1. Cs2NaAgF6 (Fm-3m), at 300 K: r²SCAN lattice thermal conductivity 1.4 W/(m K), isotopically pure lattice thermal conductivity 1.4 W/(m K), lattice thermal conductivity in 100 nm grains 1.1 W/(m K), lattice thermal diffusivity 0.66 mm²/s, isochoric heat capacity 2.19 MJ/(m³ K), heat capacity weighted anharmonic linewidth percent of frequency 5.9
2. C9H14AgN5S3 (P6_3/m): r²SCAN+rVV10 rms displacement along one axis at 0 K (Ag) 0.060 Å, rms displacement along one axis at 0 K (C) 0.069 Å, rms displacement along one axis at 0 K (N) 0.074 Å, rms displacement along one axis at 0 K (H) 0.136 Å, rms displacement along one axis at 0 K (S) 0.068 Å
3. AgAl2CuO4 (P-6m2), electrons: r²SCAN + spin-orbit coupling (remark: The undoped crystal's own electrons and holes change the coefficient by 10 μV/K or more up to 10¹⁸ per cm³ at 900 K, and the second set's often at heavier doping and lower temperature too. Those values hang on the gap, and on giving electrons and holes the same relaxation time. r2SCAN usually makes a gap too narrow. HSE06 gives these bands a gap of 2.34 eV) Seebeck coefficient at 900 K (doping 1e+18 per cm³) -597 μV/K, Seebeck coefficient at 900 K (doping 1e+19 per cm³) -433 μV/K, Seebeck coefficient at 900 K (doping 1e+20 per cm³) -240 μV/K, Seebeck coefficient at 900 K (doping 1e+21 per cm³) -73 μV/K
4. SrPtTeO6 (P312): r²SCAN refractive indices for light polarised (across c) 2.137, refractive indices for light polarised (along c) 1.744